Al4B2N4AsP (Cm) by r2SCAN meta-GGA -> mean distance from the Al site to its 3 nearest neighbours 1.934 Å